DFT results

reaction Co(EtCp)2(g) + 14 HCOOH(g) → Co(s) + 28 CO(g) + 23 H2(g) / optB88-vdW//rev-vdW-DF2 (remark: this method missed its lab check, putting depositions too far uphill) / ΔE_el for the reaction: 32.52 eV / free energy of reaction, ΔG_r, at 200 °C and a partial pressure of 1 bar for each gas: 2.73 eV / free energy of reaction, ΔG_r, at 300 °C and a partial pressure of 1 bar for each gas: -2.22 eV / free energy of reaction, ΔG_r, at 400 °C and a partial pressure of 1 bar for each gas: -7.21 eV
the reaction 5 AlH3(N(CH3)3)(g) + Ni(CH2CHCH2)2(g) → NiAl3(s) + 2 AlH2(CH2CHCH2)(g) + 5 N(CH3)3(g) + 11/2 H2(g) / r2SCAN+rVV10//rev-vdW-DF2 (remark: this method missed its lab check, putting depositions too far uphill) / ΔE_el for the reaction: -0.52 eV / free energy of reaction, ΔG_r, at 200 °C and a partial pressure of 1 bar for each gas: -4.84 eV / free energy of reaction, ΔG_r, at 300 °C and a partial pressure of 1 bar for each gas: -5.67 eV / free energy of reaction, ΔG_r, at 400 °C and a partial pressure of 1 bar for each gas: -6.50 eV